Within binary-encounter-Bethe (BEB) theory on Hartree-Fock orbitals with an ωB97M-V threshold, gaseous InCl2(NHtBu) (name: (tert-butylamido)dichloroindium) (remark: not checked against measurements) is found to have a peak total electron-impact ionization cross section of 21.9 Å² and an electron energy at the peak of the ionization cross section of 76 eV.

Within G₀W₀@r2SCAN + r2SCAN relaxation energies, Sn on Si's site in beta-Si3N4 (P63/m) (remark: the host's gap may be too narrow; not converged with the cell's size; not checked against measurements) is found to have a transition level above valence band (0/-2) of 4.59 eV.

the gas-phase dissociative ionization e⁻ + Ta(NtBu)(NH2) → Ta(NtBu) + NH2⁺ + 2 e⁻ was studied in PBE0-D3(BJ)//ωB97X-D3(BJ) (remark: not checked against measurements), where its thermochemical threshold energy at 0 K equals 15.19 eV.

Within r2SCAN ΔSCF on HSE06 geometries, an N atom (bonded to 4 Ga at 1.94 to 1.96 Å; 5.0 Å from the defect's centre; 1.0 Å into the GaN from the interface at the N face (000-1) of GaN) at interstitial H (charge -1; 0.3 Å into the Al0.25Ga0.75N from the interface at the N face (000-1) of GaN) in a stack of Al₀.₂₅Ga₀.₇₅N grown pseudomorphically on GaN(0001) (remark: atoms' shifts narrowly missed their lab check; one small model of the interface; the alloy is an ordered stand-in) is found to have a core-level N 1s binding-energy shift (relative to the same atom without the defect) of -0.28 eV.

Within r2SCAN+rVV10//rev-vdW-DF2, the reaction between surface-bound Ta(CH₃)₂(NH₂)Cl₂ and one hydrogen adatom to give Ta(CH₃)(NH₂)Cl₂ and CH₄, both adsorbed, on the N-terminated (101̄1) face of epsilon-phase TaN (remark: the same calculation in rev-vdW-DF2 missed its lab check) is found to have an activation barrier from the separately adsorbed reactants of 1.48 eV.

Rh_2 adsorbed on Si(100)-(2×1) with every dimer terminated as NH₂–Si–Si–H and all NH₂ ends on the same side of the row (most stable structure found, including reactions with the surface) was studied in HSE06+D3(BJ)//r2SCAN+rVV10 (remark: the same calculation in r2SCAN+rVV10 missed its lab check; may include a change of the surface itself; an atom lies within the surface; it reacts with the surface, and a lower structure may well be missing), where its binding energy per atom against isolated adatoms (positive if bound) equals 0.20 eV and its binding energy per atom against free atoms (positive if bound) equals 4.72 eV.

Within transition-state theory with Eckart tunneling on CCSD(T)//ωB97X-D3(BJ), the vapor-phase oxidative addition (OA) step RhCl₃ + SiH₄ → RhH(SiH₃)Cl₃ (remark: the same calculation in ωB97M-V missed its lab check on rates; a ground state's spin is unsure; overstated, as the saddle lies below the reactants; may be far slower at low pressure; its basis overbinds saddles with such heavy atoms, so the barrier is probably too low) is found to have a log10 of the rate constant in cm³ molecule⁻¹ s⁻¹ (100 °C, high-pressure limit) of -9.4, a log10 of the rate constant in cm³ molecule⁻¹ s⁻¹ (200 °C, high-pressure limit) of -9.3, a log10 of the rate constant in cm³ molecule⁻¹ s⁻¹ (300 °C, high-pressure limit) of -9.4 and a log10 of the rate constant in cm³ molecule⁻¹ s⁻¹ (400 °C, high-pressure limit) of -9.6.

gaseous Ge(OAc)2 (name: bis(acetato)germanium) was studied in ωB97M-V//ωB97X-D3(BJ) (remark: not checked against measurements), where its vertical ionization energy equals 9.43 eV, its adiabatic ionization energy equals 8.69 eV, its adiabatic electron affinity (the anion is rearranged) equals 0.62 eV and its anion vertical detachment energy (the anion is rearranged) equals 1.84 eV.

Within transition-state theory on optB88-vdW//r2SCAN+rVV10, the reaction APTES → C9H22NO3Si* + H* (by N-H scission, opening one of the surface's Si-O bonds; APTES = (3-aminopropyl)triethoxysilane) on methyl-terminated amorphous SiO₂ with residual OH (2.8 Si-CH₃ and 1.4 OH per nm²), a model of SiOCH (cell footprint 1.45 nm², gas pressure set to 10 Pa) (remark: r2SCAN+rVV10 missed its lab check on sticking probabilities; one patch of a glass that a learned potential made; the slab may have a lower form; with estimated vibrations) is found to have a log10 of the rate constant of the reaction from the adsorbed state in s⁻¹ (250 °C) of -1.3.

Pd at the Ga position in GaN (total spin moment of 2 μB in the +1 charge state and 3 μB in the 0 charge state) was studied in DD-r2SCAN (remark: from an extrapolated curve; such barriers missed their lab check, and real ones can be far lower), where its classical capture barrier from the configuration-coordinate curves (hole capture at charge 0) equals 0.04 eV.

Within scalar-relativistic r2SCAN, an isolated Ni⁰–I⁰ atom pair (lowest electronic state found, classical scattering, repulsive part of the potential, I projectile on a stationary Ni target, lab-frame energy) (remark: not checked against measurements) is found to have a nuclear stopping cross section (at 316 eV) of 588 eV Å², a nuclear stopping cross section (at 949 eV) of 1140 eV Å², a nuclear stopping cross section (at 3162 eV) of 2110 eV Å² and a nuclear stopping cross section (at 9486 eV) of 3350 eV Å².

S at the O position in tetragonal PbTiO₃ (at the 1b Wyckoff position with 1 Ti nearest neighbours, average distance 1.76 Å) was studied in r2SCAN with HSE06 band edges (remark: an unsure finite-size correction; such peaks were too low in GaN), where its emission peak if radiative (electron capture at charge +6) equals 1.59 eV.

tetragonal (P42/nmc) ZrO2 with La on 6.25% of the cation sites and F on 3.12% of the anion sites (stress-free, one quasi-random Zr30La2O62F2 cell) was studied in PBEsol (remark: the same calculation in r2SCAN+rVV10 missed its lab check), where its mean static permittivity (at fixed strain) equals 50.7, its lowest principal static permittivity (at fixed strain) equals 21.6, its middle principal static permittivity (at fixed strain) equals 61.7 and its highest principal static permittivity (at fixed strain) equals 68.9.

the reaction cyclo[CCHCHCHCH]* → CHCHCHCCH* on Si-terminated IrSi(011) (axes b < a < c) was studied in harmonic transition-state theory on optB88-vdW//rev-vdW-DF2 (remark: the same calculation in rev-vdW-DF2 missed its lab check on barriers; the barrier may be too low, as DFT didn't follow the whole path), where its log10 of the forward rate constant in s⁻¹ (200 °C) equals 2.5, its log10 of the forward rate constant in s⁻¹ (300 °C) equals 4.3, its log10 of the forward rate constant in s⁻¹ (400 °C) equals 5.6 and its log10 of the backward rate constant in s⁻¹ (300 °C) equals 5.7.

the decomposition of surface-bound HCO to surface-bound CH and oxygen adatom on Mo(321) was studied in rev-vdW-DF2 (remark: not checked against measurements), where its reaction energy (each species adsorbed separately) equals -1.60 eV.

Ni on the Si site at the (111) twin boundary in MnP-type NiSi (solute coverage 0.88 atoms/nm²) was studied in r2SCAN + Landauer transport (remark: this method missed its lab check on pure metals' clean boundaries; may not be converged), where its specific resistance added to the clean boundary's equals 0 fΩ m², its specific resistance equals 1.55 fΩ m², its mean electron reflection probability equals 48.7 % and its Landauer conductance per area equals 0.3139 ×10¹⁵ S/m².